[r²SCAN] V2Ru3Rh3 (space group Pmmm): partial DOS of V 3d states at EF per eV and V atom = 0.73, partial DOS of Ru 4d states at EF per eV and Ru atom = 1.06, partial DOS of Rh 4d states at EF per eV and Rh atom = 0.60
[r²SCAN] rhombohedral IrBa3K3O8 (space group R-3m, rhombohedral): ΔHf = -1.86 eV per atom
[r²SCAN] cubic Al12AuLa4 (space group Im-3m, cubic): reflectance at 450 nm = 62 %, reflectance at 550 nm = 65 %, reflectance at 633 nm = 62 %, reflectance at 650 nm = 63 %
[r²SCAN+rVV10] triclinic C15H16Cl2N2Pd (space group P-1, triclinic): effective hole mass at 10 degrees from the direction perpendicular to the a–c plane = 9.8 m₀, effective mass of holes at 11° to the a-axis = 24 m₀